Calculated properties

DD-PBE0 on HSE06 geometries predicts that the fluorine–fluorine complex ($\mathrm{F_{O}}$–$\mathrm{F_{O}}$) in periclase (MgO) (charge +1, spin 1/2, about D2h symmetry, nucleus: Mg with 5 O at 2.04 to 2.10 Å and 1 F at 2.19 Å, 3.09 Å from the atom with the most spin, mean of 4 alike) (remark: this charge is never the stable one) has a ²⁵Mg nuclear quadrupole coupling constant of 5.14 MHz and a net unpaired spin inside the atomic Voronoi polyhedron of 0.020 electrons.